Simulation summary

We ran rev-vdW-DF2 on the decomposition of chemisorbed or physisorbed Al(CH2CHCH2)Cl to surface-bound Al(CH2CHCH2) and Cl on Al/Rh-terminated RhAl(110) (remark: this method puts whole depositions too far uphill) and found that its ΔE of reaction with adsorbates at infinite separation is 0.46 eV. When the surface reaction CH2CHCCH* + O* ⟶ CHCHCCH* + OH* on the Ir(211) slab is calculated with r²SCAN+rVV10//rev-vdW-DF2 (remark: not checked against measurements), the ΔE of reaction with adsorbates at infinite separation is 0.00 eV. When the ligand transfer F* + SiHCl(CH3)2 → Cl* + SiHF(CH3)2, which hands Cl to a top Al atom (originally bonded to 3 O and 3 F) on fluorinated α-phase Al2O3(0001) with 15.3 F per square nanometre (simulation cell with a 1.37 nm² cross-section parallel to the surface) is calculated with rev-vdW-DF2//r²SCAN+rVV10 (remark: not checked against measurements; a surface atom is also pulled from its site), the energy change from the separated reactants to the products as adsorbed, desorption not included is 1.36 eV. We ran r²SCAN+rVV10//rev-vdW-DF2 on the surface reaction CH2C* + O* ⟶ CHC* + OH* on the Mo(110) slab (remark: not checked against measurements) and found that its ΔE of reaction with adsorbates at infinite separation is 0.12 eV. When H abstraction from HCOOH* by Me-amd* yielding HCOO* and HMe-amd* on the (0001) surface of ruthenium (HMe-amd: N,N'-dimethylacetamidine, Me-amd: N,N'-dimethylacetamidinate) is calculated with optB88-vdW//rev-vdW-DF2 (remark: not checked against measurements), the ΔE of reaction with adsorbates at infinite separation is -0.71 eV. We ran RPBE//rev-vdW-DF2 on the reaction Al(N(CH3)2)(C2H5)* → Al(N(CH3)2)* + C2H5* on Al/Sc-terminated Al3Sc(111) (remark: this method puts whole depositions too far uphill) and found that its ΔE of reaction with adsorbates at infinite separation is 0.39 eV. We ran ωB97M-V//r²SCAN+rVV10 on the reaction O-H* + O-AlCl2* → (O)2AlCl* + HCl (later ligand exchange; following O-H* + AlCl3 → O-AlCl2* + HCl; the grafted Al is bonded to one O and one OH of the surface) on Si(100)-(2×1) with OH-Si-Si-H dimers, all oriented the same way along the row (cell cross-section 1.18 nm² parallel to the surface) (remark: not checked against measurements) and found that its reaction energy ΔE_r to the isolated products is 1.58 eV, its reaction energy with products still adsorbed is 1.06 eV and its E_des (product) is 0.52 eV. When the surface reaction Al(CH3)F_ads → AlF_ads + CH3_ads at the Al/Ni-terminated (110) surface of NiAl is calculated with r²SCAN+rVV10//rev-vdW-DF2 (remark: this method puts whole depositions too far uphill), the ΔE of reaction with adsorbates at infinite separation is 0.66 eV. When the reaction N-H* + MoF6 → N-MoF5* + HF (first ligand exchange) on β-Si3N4(0001) terminated with 6.0 NH2 and 6.0 NH groups per nm² (cell cross-section 1.50 nm² parallel to the surface) is calculated with RPBE//r²SCAN+rVV10 (remark: not checked against measurements; other bonds change too), the ΔE_rxn from the separated reactants to the separated products is -0.34 eV, the E_rxn with the gaseous product still adsorbed, relative to the separated reactants is 0.21 eV and the E_des (product) is -0.55 eV. When the reaction PhNMe2 → C8H10N* + H* (by C-H scission, with the H going to the surface's N; PhNMe2 = N,N-dimethylaniline) on clean (100) surface of TiN (cell footprint 1.16 nm²) is calculated with optB88-vdW//r²SCAN+rVV10 (remark: not checked against measurements), the final-state energy with products adsorbed, relative to reactants at infinite separation is -0.15 eV. When Al(C2H5)3Cl* + RuCl(CO)3* -> Al(C2H5)2Cl* + Ru(C2H5)Cl(CO)3* on Al-terminated RuAl (100) is calculated with optB88-vdW//rev-vdW-DF2 (remark: this method puts whole depositions too far uphill; a pose with a barely broken bond is lower), the ΔE of reaction with adsorbates at infinite separation is 0.23 eV. When *SiHF2 → *SiHF + *F over Rh(111) is calculated with rev-vdW-DF2 (remark: not checked against measurements), the ΔE of reaction with adsorbates at infinite separation is 0.95 eV. When the reaction O-H* + Si(OH)(OtBu)3 → O-Si(OtBu)3* + H2O (Si(OH)(OtBu)3 = tris(tert-butoxy)(hydroxy)silane) on OH-terminated amorphous SiO2 (4.1 OH nm⁻²) (cell footprint 1.45 nm²) is calculated with HSE06-D3(BJ)//r²SCAN+rVV10 (remark: not checked against measurements; one patch of a glass that a learned potential made; the slab has a lower form), the final-state energy with products adsorbed, relative to reactants at infinite separation is -1.22 eV, the ΔE_rxn (separated reactants → separated products) is -1.19 eV and the byproduct desorption energy, E_des is 0.04 eV. We ran rev-vdW-DF2 on the decomposition of chemisorbed or physisorbed AlClI2 to surface-bound AlClI and I on Al/Ir-terminated IrAl(110) (remark: this method puts whole depositions too far uphill) and found that its ΔE of reaction with adsorbates at infinite separation is -0.03 eV. When the reaction Ru(CO)3(tmm·H)* + H2 → Ru(CO)2(tmm·H)(H2)* + CO on O-bound Ru(CO)3(TMM·H) complex from the reaction of Ru(TMM)(CO)3 (TMM = trimethylenemethane) with surface O-H on amorphous Ta2O5 having 4.7 OH per nm² (cell footprint 1.27 nm²) is calculated with rev-vdW-DF2//r²SCAN+rVV10 (remark: not checked against measurements; one patch of a glass that a learned potential made; the slab has a lower form), the final-state energy with products adsorbed, relative to reactants at infinite separation is 0.78 eV, the ΔE_rxn (separated reactants → separated products) is 1.05 eV and the byproduct desorption energy, E_des is 0.26 eV. We ran rev-vdW-DF2//r²SCAN+rVV10 on the reaction [C4H9S]* + HfI4 → I* + [C4H9S]HfI3 at a full inhibitor layer of butanethiol (bound by BuSH + OH* → C4H9S* + H2O; 3.3 per nm²) on OH-terminated amorphous HfO2 (6.7 OH nm⁻²) (cell footprint 1.19 nm²) (remark: not checked against measurements; in the adsorbed product the ligand only bridges to the surface; one patch of a glass that a learned potential made) and found that its final-state energy with products adsorbed, relative to reactants at infinite separation is -0.73 eV.